Computed values

We ran HSE06 on KHBr2 (R-3m) (on the lattice of KHCl2) and found that its theoretical band gap E_g is 5.85 eV.
When tetragonal Lu2CrO6 (I-42m, #121) is calculated with TASK, the theoretical band gap E_g is 2.64 eV.
We ran mBEEF on hexagonal Ti3Rh2CoAl3 (P-62m, #189) and found that its theoretical band gap E_g is 0.00 eV.
We ran HSE06 on tetragonal ZrRu4Si3 (P4/mmm, #123) (on the lattice of ZrRu4Al3) and found that its theoretical band gap E_g is 0.00 eV.
We ran DD-r2SCANH on rhombohedral LiYSSe (R3m, #160) and found that its theoretical band gap E_g is 3.19 eV.
We ran r²SCAN on tetragonal LaCo2SiGe (I4mm, #107) and found that its theoretical band gap E_g is 0.00 eV.
When hexagonal Zr3IrAu2Zn3 (P-62m, #189) is calculated with HSE06, the theoretical band gap E_g is 0.00 eV.
When trigonal CaRhO6Br (P312, #149) is calculated with rMGGAC, the theoretical band gap E_g is 1.00 eV.
When PbFBr (P4/nmm) is calculated with PBEsol, the theoretical band gap E_g is 2.46 eV.
When monoclinic Ag2MgSnS3Se (Cm, #8) is calculated with LDA, the theoretical band gap E_g is 0.21 eV.
We ran HSE06 on Ag3AuS2 (R32) and found that its theoretical band gap E_g is 2.11 eV.
We ran HSE06 on orthorhombic MnAlF5 (Immm, #71) and found that its theoretical band gap E_g is 5.82 eV.
We ran r2SCAN0 on triclinic C2INO (P-1, #2) and found that its theoretical band gap E_g is 4.47 eV.
We ran HSE06 on rhombohedral In4NPAs2 (R3m, #160) (+1% uniaxial strain along [1-100]) and found that its theoretical band gap E_g is 0.00 eV.
When SrAl2B2O7 (R32) is calculated with r²SCAN, the theoretical band gap E_g is 5.25 eV.
When tetragonal ordered Ga0.5Al0.5N (P4/nmm, #129) (at 5 GPa) is calculated with HSE06, the theoretical band gap E_g is 3.55 eV.
We ran HSE06 on tetragonal LuAu4 (I4/mmm, #139) (on the lattice of LaAu4) and found that its theoretical band gap E_g is 0.00 eV.
When PbMgSSe (P-4m2) is calculated with GW (G₀W₀@r2SCAN), the theoretical band gap E_g is 1.79 eV.
When rhombohedral TiRuO3 (R-3, #148) is calculated with HISS, the theoretical band gap E_g is 2.41 eV.
When tetragonal GaAl5As6 (P-4m2, #115) (on the lattice of GaAl5P6) is calculated with HSE06, the theoretical band gap E_g is 1.89 eV.
When trigonal ZnGa2GeO6 (P-3m1, #164) is calculated with HSE06+D3(BJ), the theoretical band gap E_g is 1.23 eV.
We ran HISS on rhombohedral ordered Sn0.4Si0.2Ge0.4 (R3m, #160) (at 6 GPa) and found that its theoretical band gap E_g is 0.00 eV.
When Pb3ZnSe2Te2 (Amm2) is calculated with MN15-L, the theoretical band gap E_g is 0.70 eV.
When Ti2TaVGe2 (P-4m2) (on the lattice of Ti2ZrVGe2) is calculated with HSE06, the theoretical band gap E_g is 0.00 eV.
We ran TPSSh on orthorhombic CdSnPSb (I212121, #24) (remark: doubtful: the gap is so narrow that the bands may be crossed or inverted) and found that its theoretical band gap E_g is 0.11 eV.
When monoclinic VHf2S2Se4 (C2, #5) is calculated with r2SCAN+SOC, the theoretical band gap E_g is 0.00 eV.
When NbRuSi (P-6m2) (on the lattice of NbRuGe) is calculated with HSE06, the theoretical band gap E_g is 0.00 eV. When unstrained NbRuSi (TiFeSi type, oI36, Ima2) is measured, the band gap is 0 eV (a metal, no gap).
We ran HSE06 on hexagonal LiTiNO (P-6m2, #187) (on the lattice of LiHfNO) and found that its theoretical band gap E_g is 1.48 eV.
When orthorhombic KSrI3 (Cmcm, #63) (at 2 GPa) is calculated with sX-LDA, the theoretical band gap E_g is 4.07 eV.
We ran HISS on Pb3Ge2Sn (Imm2) and found that its theoretical band gap E_g is 0.00 eV.
When tetragonal Zr4TiIn (P4/mmm, #123) is calculated with r²SCAN, the theoretical band gap E_g is 0.00 eV.
We ran HSE06 on hexagonal SrIr3Ga2 (P6/mmm, #191) and found that its theoretical band gap E_g is 0.00 eV.